DFT results

With r²SCAN ΔSCF on r²SCAN+rVV10 geometries, we obtain for a C atom (bonded to 2 H and C, and to 3 Ru of the surface) of intact adsorbed (2,4-dimethylpentadienyl)(ethylcyclopentadienyl)ruthenium on bare Ru(0001) (coverage 0.99 per nm²) (remark: not checked against measurements; partly dissociated, with a bond stretched by over 18%) a core-level C 1s binding-energy shift (relative to C bonded to 2 H, C and Ru in gaseous Ru(EtCp)(dmpd), after adding the adsorbate-free surface's work function) of 0.78 eV, an initial-state part of the C 1s shift (relative to C bonded to 2 H, C and Ru in gaseous Ru(EtCp)(dmpd), after adding the adsorbate-free surface's work function) of 3.34 eV and a final-state (screening) part of the C 1s shift (relative to C bonded to 2 H, C and Ru in gaseous Ru(EtCp)(dmpd), after adding the adsorbate-free surface's work function) of -2.56 eV.
Calculations on B2 YAl (r2SCAN structure) with DFT-r2SCAN yield a ballistic conductance per area (across the (001) plane) of 0.322 ×10¹⁵ S/m², a ballistic conductance per area (across the (110) plane) of 0.330 ×10¹⁵ S/m² and a ballistic conductance per area (across the (111) plane) of 0.327 ×10¹⁵ S/m².